At the HSE06 level, Pb3STe2 in Immm (+3% biaxial strain in the (010) plane, other dimensions held) shows a computed band gap of 0.99 eV.
According to PBEsol, Ba2 Ir1 Pt1 Sb2 in P-6m2, no. 187 has a computed band gap of 0.00 eV.